DFT results

Li6Au2Zn (R-3m) | r2SCAN | volumetric mass density: 6.21 g/cm^3 | energy of cohesion: 2.33 eV atom⁻¹ | DOS at EF: 0.36 per eV per atom
MnGa2S4 (manganese thiogallate) (I-4) | r2SCAN (remark: without scattering by spins) | lattice thermal conductivity κa at 300 K from r2SCAN BTE calculations: 10.07 W m⁻¹ K⁻¹ | BTE-calculated b-direction phonon thermal conductivity κph at 300 K in r2SCAN: 10.07 W m⁻¹ K⁻¹ | lattice thermal conductivity κL in the c direction at 300 K from the phonon BTE with the r2SCAN functional: 14.62 W m⁻¹ K⁻¹ | r2SCAN-BTE orientationally averaged lattice thermal conductivity at 300 K in the isotopically pure limit: 11.72 W m⁻¹ K⁻¹ | r2SCAN Boltzmann-transport lattice thermal conductivity κl along the best-conducting direction at 300 K: 14.62 W m⁻¹ K⁻¹
Mg4VO5 (I4/m) | HSE06 | phonon mean free path at 50% cumulative lattice thermal conductivity at 300 K (BTE, HSE06): 81.8 nm | fractional four-phonon scattering rate Γ4/Γ_tot of heat-carrying phonons at 300 K from the HSE06 Boltzmann transport equation (BTE): 6.2 %
Si2ON2 (Cmc21) | r²SCAN+rVV10 | lowest zone-center optical phonon frequency: 191 cm^-1 | max. Gamma-point phonon frequency (incl. LO/TO splitting): 1228 cm^-1
chalcopyrite BeGeAs2 | r²SCAN+rVV10 | r2SCAN Boltzmann-transport lattice thermal conductivity κl along the best-conducting direction at 300 K: 47.66 W m⁻¹ K⁻¹ | increase in lattice thermal conductivity on isotopic purification at 300 K (dispersion-corrected r2SCAN): 5.63 %
Cu5Zr (F-43m), (211) face | r2SCAN | surface formation energy: 1.9 J/m2
Na2TeO4 (P21/c) | G0W0 with the Bethe-Salpeter equation (from r²SCAN) | calculated optical band gap (G0W0-BSE): 4.01 eV | lowest direct exciton energy (G0W0+BSE): 4.08 eV | lowest singlet exciton binding energy based on G0W0 quasiparticle energies: 1.11 eV
MgCN2 (R-3m) | r2SCAN | elastic shear modulus: 31 GPa | Young's modulus of elasticity: 85 GPa
Zn2Cu4Y (I4/mmm) | r2SCAN | charge-current spin polarization Pj (majority spin positive): 0.00 % | minimum plasma energy ħω_p over all directions: 5.40 eV | ħω_p (largest principal component): 5.59 eV | resistivity–mean free path product: 10.5 10⁻¹⁶ Ω m² | ρ0λ along the optimal transport axis: 10.4 10⁻¹⁶ Ω m² | highest ρλ among the transport axes: 10.7 10⁻¹⁶ Ω m²
Ag2HgSnSe4 (Pmn21) | r2SCAN | e-ph coupling parameter for 0.1 doped holes per atom using the r²SCAN functional: 0.52 | Allen–Dynes log-average phonon frequency (0.1 holes/atom, r2SCAN): 4.1 meV | Tc (anisotropic, r2SCAN, 0.1 holes/atom): 0.6 K | r2SCAN superconducting transition temperature at a doping of 0.1 holes per atom: 0.5 K
MoTeSe (P-3m1) | strained cells' levels (r²SCAN, without spin-orbit coupling) | deformation potential constant E1 for electrons: 1.8 eV
Al4SiO8 (P-1) | r2SCAN | first-step gravimetric water uptake from ice, relative to the starting solid: 6.8 %
CaIn2O4 (calcium indate) (Fd-3m) | Boltzmann equation in r²SCAN | relative coherence contribution to the lattice thermal conductivity at 300 K (BTE, r2SCAN): 3.94 % | r2SCAN Boltzmann-transport lattice thermal conductivity anisotropy (highest/lowest direction) at 300 K: 1.00 | smallest eigenvalue of the κL tensor at 300 K (r2SCAN-BTE): 14.71 W m⁻¹ K⁻¹ | average relative linewidth ⟨Γ/ω⟩ at 300 K from the r2SCAN phonon Boltzmann equation: 1.55 % | mean κ_lat at T = 300 K obtained by solving the phonon Boltzmann equation with r2SCAN force constants: 14.71 W m⁻¹ K⁻¹
K5Sb2P2 (C2/m), (20-1) face | r2SCAN | surface formation energy: 0.3 J/m2
Mn2CrO4 (C2/c) | r2SCAN | ΔHf: -2.2 eV atom⁻¹
PtY2Ge (Amm2) | r2SCAN | spectral width of the hyperbolic region: 0.40 eV | CIE 1976 a,b chroma: 2 | CIELAB L*: 76 | color coordinate a*: 2 | b* (yellowness/blueness): 0.0 | minimum plasma energy over polarizations: 1.48 eV